Computed values

At the r²SCAN+rVV10 level, monoclinic (P21/c) Hf0.5Zr0.5O2 with Ge on 18.8% of the cation sites (stress-free, one quasi-random Hf13Zr13Ge6O64 cell) (remark: the monoclinic phase is strongly distorted) shows a Z*(Ge), mean of 4.23 e, a Z*(Hf), mean of 5.13 e, a Z*(Zr), mean of 5.24 e and a Z*(O), mean of -2.50 e.
At the r²SCAN+rVV10 level, tetragonal (P42/nmc) Hf0.5Zr0.5O2 with Ge on 6.25% of the cation sites (clamped to the polar phase's (111) plane at +1% biaxial strain, in its own lowest orientation, one quasi-random Hf15Zr15Ge2O64 cell) (remark: the tetragonal cell is distorted, and is tetragonal only on average) shows a Z*(Ge), mean of 3.89 e, a Z*(Hf), mean of 5.26 e, a Z*(Zr), mean of 5.35 e and a Z*(O), mean of -2.61 e.
According to r²SCAN+rVV10, polar orthorhombic (Pca2_1) ZrO2, Ge on 3.12% of cation sites, uncompensated O vacancies on 3.12% of O sites (σ = 0, single SQS configuration, Zr31GeO62) has a Z*(Ge), mean of 1.05 e, a Z*(Zr), mean of 5.40 e and a Z*(O), mean of -2.72 e.
According to r²SCAN+rVV10, monoclinic Hf0.25Zr0.75O2, space group P21/c, with Ge substituted on 3.12% of the cation sublattice (σ = 0, single SQS configuration, Zr24Hf7GeO64) has a Z*(Ge), mean of 4.48 e, a Z*(Zr), mean of 5.28 e, a Z*(Hf), mean of 5.19 e and a Z*(O), mean of -2.62 e.
According to r²SCAN+rVV10, polar orthorhombic (Pca21) Hf0.5Zr0.5O2 with Ge on 6.25% of the cation sites and Ti on 6.25% of the cation sites (σ = 0, single SQS configuration, Hf14Zr14Ge2Ti2O64) has a Z*(Ge), mean of 4.43 e, a Z*(Hf), mean of 5.27 e, a Z*(Zr), mean of 5.34 e, a Z*(Ti), mean of 5.31 e and a Z*(O), mean of -2.62 e.
At the r²SCAN+rVV10 level, monoclinic Hf0.5Zr0.5O2, space group P21/c, with Ge substituted on 25% of the cation sublattice (σ = 0, single SQS configuration, Hf12Zr12Ge8O64) (remark: the monoclinic phase is strongly distorted) shows a Z*(Ge), mean of 4.36 e, a Z*(Hf), mean of 5.11 e, a Z*(Zr), mean of 5.26 e and a Z*(O), mean of -2.49 e.
According to r²SCAN+rVV10, tetragonal (P42/nmc) ZrO2 with Ge on 6.25% of the cation sites (clamped to the polar phase's (111) plane at -3% biaxial strain, in its own lowest orientation, one quasi-random Zr30Ge2O64 cell) (remark: the tetragonal cell is distorted, and is tetragonal only on average) has a Z*(Ge), mean of 3.97 e, a Z*(Zr), mean of 5.36 e and a Z*(O), mean of -2.64 e.
At the r²SCAN+rVV10 level, m-phase Hf0.5Zr0.5O2 (P21/c), Ge dopant at 3.12% of cation sites, non-charge-compensated O vacancies at 1.56% of O sites (σ = 0, single SQS configuration, Zr16Hf15GeO63) shows a Z*(Ge), mean of 2.75 e, a Z*(Hf), mean of 5.18 e, a Z*(Zr), mean of 5.26 e and a Z*(O), mean of -2.61 e.
According to r²SCAN+rVV10, tetragonal Hf0.5Zr0.5O2:Ge (P42/nmc, Ge at 3.12% of cations) (σ = 0, single SQS configuration, Zr16Hf15GeO64) has a Z*(Ge), mean of 3.85 e, a Z*(Hf), mean of 5.31 e, a Z*(Zr), mean of 5.40 e and a Z*(O), mean of -2.65 e.
At the r²SCAN+rVV10 level, tetragonal ZrO2:Ge (P42/nmc, Ge at 6.25% of cations) (σ = 0, single SQS configuration, Zr30Ge2O64) shows a Z*(Ge), mean of 3.90 e, a Z*(Zr), mean of 5.43 e and a Z*(O), mean of -2.67 e.